With HSE06 at r²SCAN's lattice, we obtain for N(O) in ferroelectric orthorhombic HfO₂ (defect charge +2, O site with CN = 3, C1 point symmetry) a N–O bond length at the defect of 1.381 Å.